We ran PBEsol on an Al5 As1 N1 P3(010) slab in Imm2 (7.5 Å film) and found that its surface energy is 0.89 J/m².
We ran r2SCAN on an Al1 As1 In1 Sb1(11-20) slab in R3m (8.6 Å film) and found that its surface energy is 0.51 J/m².
We ran HSE06 on a Ba1 La5 Sb6(010) slab in C2/m (13.9 Å film) (remark: doubtful: it includes the strain energy of another functional's geometry) and found that its surface energy is 0.92 J/m².
We ran PBEsol on a N2 O1 Ta1 Y1(100) slab in Pnma (11.4 Å film) and found that its surface energy is 1.62 J/m².
We ran PET-OMat-S (machine-learned potential) on a Ga2 Mn2 Sn1(10-10) slab in P-3m1 (3.8 Å film) and found that its surface energy is 1.19 J/m².
When a Hf1 In4 Pd5(110) slab in P4/mmm (4.7 Å film) is calculated with r2SCAN, the surface energy is 0.98 J/m².
When a Ge1 Mo3 Si5(010) slab in Imm2 (9.6 Å film) is calculated with PET-OMAD-S (machine-learned potential), the surface energy is 2.76 J/m².
We ran r2SCAN on a Hf6 In2 N1(0001) slab in P-3m1 (10.2 Å film) and found that its surface energy is 1.88 J/m².
When an Al1 Na1 Se2(010) slab in C2/c (13.2 Å film) is calculated with r2SCAN, the surface energy is 0.15 J/m².
When the (11-20) surface plane of barium hexafluoronickelate(IV) in R-3m (7.3 Å film) is calculated with PBEsol, the surface energy is 0.21 J/m².
We ran r2SCAN on a P3 Y2 Zr1(100) slab in I4/mmm (3.9 Å film) and found that its surface energy is 1.38 J/m².
We ran LDA on the (111) surface of Cs2TaI6 in Fm-3m (13.1 Å film) (remark: doubtful: it includes the strain energy of another functional's geometry) and found that its surface energy is 0.11 J/m².